According to r2SCAN + SOC, MnInBr$_3$ in Pnma, orthorhombic has a magnetocrystalline anisotropy coefficient of 0.010 MJ/m³ and an anisotropy energy E$_{ani}$ of 0.0089 meV per magnetic atom.
According to r²SCAN, gold-197 Mössbauer spectra of CuAuSn$_6$ in C2/m, monoclinic has an Au quadrupole splitting of 0.88 mm/s, an Au-site V$_{zz}$ of 8.15 ×10²¹ V/m² and an asymmetry parameter of the electric field gradient at Au of 0.33.
According to r²SCAN, MgCN$_2$ in R$\bar{3}$m, rhombohedral (at T = 300 K) has a percentage contribution of four-phonon processes to the scattering of heat-carrying phonons of 15 and a percentage of lattice thermal conductivity from wave-like tunnelling of 1.
According to r²SCAN, Ba$_2$BN$_2$F in Pnma, orthorhombic (at T = 300 K) has an intragranular κ$_{lat}$ along the a axis (grain size 100 nm) of 1.3 W/m-K, a lattice thermal conductivity along the b axis within a single 100 nm grain of 2.3 W/m-K and an intragrain lattice thermal conductivity along c for a grain size of 100 nm of 1.2 W/m-K.
According to r2SCAN + SOC, Sc$_4$MnRu$_5$ in P4/mmm, tetragonal has a μ$_{orb}$ of Mn (spins ∥ b) of 0.027 Bohr magnetons and an orbital moment per Mn atom (M ∥ a) of 0.028 Bohr magnetons.
At the r2SCAN+rVV10 level, the 197Au Mössbauer spectrum of AuZnBi in R-3m shows an Au quadrupole splitting of 0.24 mm/s.
At the r²SCAN level, Y$_2$Mn$_2$B$_2$C in C2/m, monoclinic shows a Weiss constant θ of 558 K.
At the r²SCAN level, the 197Au Mössbauer spectrum of PtAg4Au in C2/m shows an Au quadrupole splitting of -1.42 mm/s, an Au-site V$_{zz}$ of -13.4 ×10²¹ V/m² and an asymmetry parameter of the electric field gradient at Au of 0.13.
According to r²SCAN, TiV$_6$Sn$_6$ in P6/mmm, hexagonal has a size of the spin moment per titanium atom with spin-orbit interaction included of 0.66 Bohr magnetons and a net spin moment with SOC of 0.40 μB per formula unit.
According to r2SCAN + SOC, Zr4CoCu in P4/mcc has a Co orbital magnetic moment (spin quantization axis along c) of 0.020 Bohr magnetons and an orbital moment per Co atom (M ∥ a) of 0.014 Bohr magnetons.
At the r²SCAN level, VFe$_2$Ir in P4/mmm, tetragonal shows a universal anisotropy index A^U of 1.7.
At the r2SCAN+rVV10 level, iridium-193 Mössbauer spectra of Ca$_2$NiIr in R3m, rhombohedral shows an Ir quadrupole splitting of 1.39 mm/s, an Ir-site V$_{zz}$ of 8.98 ×10²¹ V/m² and an asymmetry parameter of the electric field gradient at Ir of 0.00.
At the r2SCAN + SOC level, FrV(SO$_4$)$_2$ in P$\bar{3}$, trigonal shows a magnetocrystalline anisotropy coefficient of -0.093 MJ/m³ and an anisotropy energy E$_{ani}$ of -0.11 meV per magnetic atom.
At the r²SCAN level, Hf$_5$Mn$_4$Pt in P4/mmm, tetragonal shows a Pt-site V$_{zz}$ of -22.2 ×10²¹ V/m² and an asymmetry parameter of the electric field gradient at Pt of 0.00.
According to r2SCAN+rVV10, Mo(110)/TiO$_2$(110) (rutile structure) (remark: this method failed a lab check: a work of adhesion's change between two substrates) has an interfacial cleavage energy of 2.00 J m⁻², a min(W$_{sep}$, 2γ_metal) of 2.00 J m⁻² and a wetting angle θ of 114 °.
At the r²SCAN level, gold-197 Mössbauer spectra of Ca$_3$Au$_2$Ga$_4$ in C2/m, monoclinic shows an Au quadrupole splitting of 4.63 mm/s, an Au-site V$_{zz}$ of 43.6 ×10²¹ V/m² and an asymmetry parameter of the electric field gradient at Au of 0.11.
According to r2SCAN + SOC, Zr2V3Fe in P63/mmc has a Fe orbital magnetic moment (spin quantization axis along c) of 0.040 Bohr magnetons, an orbital moment per V atom (M ∥ a) of -0.025 Bohr magnetons and an orbital moment per Fe atom (M ∥ a) of 0.037 Bohr magnetons.
At the r2SCAN with HSE06 band edges level, $\mathrm{Al_{Ti}}$ in Ba$_4$Ti$_3$O$_{10}$ in Fmm2, orthorhombic (8c position, (x, y, z) = (0, 0.14, 0.49), growth chemical potentials minimizing the defect's E$_{form}$) shows a formation energy with the Fermi level at midgap of 0.51 eV.
At the r2SCAN+rVV10 shifted to the HSE06 gap level, C$_{30}$H$_{16}$N$_4$ in P$\bar{1}$, triclinic shows a direct-transition absorption coefficient α(589 nm) of 44 per μm.
At the HSE06 + SOC level, electrons as charge carriers in Ba$_3$ScTe$_5$ in P6$_3$/mcm, hexagonal shows a Seebeck coefficient (1e+19 cm⁻³ doping, 600 K) of 2 μV/K, a Seebeck coefficient (1e+20 cm⁻³ doping, 600 K) of 2 μV/K and a Seebeck coefficient (1e+21 cm⁻³ doping, 600 K) of 8 μV/K.
At the r2SCAN + SOC level, GaVSe$_3$ in P2$_1$/m, monoclinic shows a magnetocrystalline anisotropy coefficient of 0.021 MJ/m³ and an anisotropy energy E$_{ani}$ of 0.015 meV per magnetic atom.
According to r²SCAN, amorphous Si-H (12 at.% H, balance Si, mass density 2.167 g cm⁻³) (remark: a learned potential made the glass; this method missed its lab check) has a static relative permittivity ε$_r$ of 16.158.
At the r2SCAN+U shifted to the HSE06 gap level, RbK2CrF8 in P2/m shows a static index of refraction (electronic only) of 1.51, an electronic part of the relative permittivity (ε$_{el}$) of 2.30, a refractive index at 589 nm of 1.54, a long-wavelength refractive-index anisotropy of 0.141, a birefringence Δn at 589 nm of 0.173 and an Abbe coefficient of 28.
At the r2SCAN with HSE06 band edges level, N vacancy in Hf3O3N2 in Cm (site 2a at 0.82 0 0.06) (remark: further charges may be stable) shows an E$_c$ − ε(0/-1) of 0.46 eV.
At the r²SCAN level, the Pt host with Zr solute at T = 850 K shows a free energy of grain boundary segregation of -0.230 eV.
At the r2SCAN + SOC level, Ni$_{14}$RhGe in Amm2, orthorhombic shows a magnetocrystalline anisotropy coefficient of 0.42 MJ/m³, an anisotropy energy E$_{ani}$ of 0.031 meV per magnetic atom, a magnetocrystalline anisotropy field μ₀H_A of 1.6 T, a magnetic hardness parameter of 1.08 and a theoretical (BH)_max of 89 kJ/m³.
According to HSE06 + SOC, p-type transport in TlPO$_4$ in Cmcm, orthorhombic has a maximum power factor divided by relaxation time at room temperature of 13 ×10¹⁰ W/(m K² s), a maximum power factor divided by relaxation time at 600 K of 34 ×10¹⁰ W/(m K² s) and a maximum power factor divided by relaxation time at 900 K of 47 ×10¹⁰ W/(m K² s).
According to HSE06 + SOC, electrons as charge carriers in Ba$_2$ZrSnO$_6$ in Fm$\bar{3}$m, cubic has a Seebeck coefficient (1e+18 cm⁻³ doping, 900 K) of -654 μV/K, a Seebeck coefficient (1e+19 cm⁻³ doping, 900 K) of -457 μV/K, a Seebeck coefficient (1e+20 cm⁻³ doping, 900 K) of -267 μV/K and a Seebeck coefficient (1e+21 cm⁻³ doping, 900 K) of -130 μV/K.
According to r²SCAN, Cr$_3$Pd$_2$ in C2/m, monoclinic has a formation energy from the elements of -0.03 eV/atom.
According to r2SCAN+rVV10, BaN in P-1 has a net spin moment of 0.00 μ_B/atom.
At the r²SCAN level, gold-197 Mössbauer spectra of Sc$_5$Au$_2$Ga$_2$ in Cmce, orthorhombic shows an Au quadrupole splitting of -2.11 mm/s, an Au-site V$_{zz}$ of -19.4 ×10²¹ V/m² and an asymmetry parameter of the electric field gradient at Au of 0.39.
According to r²SCAN, iridium-193 Mössbauer spectra of YCoIrSi$_2$ in I$\bar{4}$m2, tetragonal has an Ir quadrupole splitting of -0.52 mm/s, an Ir-site V$_{zz}$ of -3.36 ×10²¹ V/m² and an asymmetry parameter of the electric field gradient at Ir of 0.00.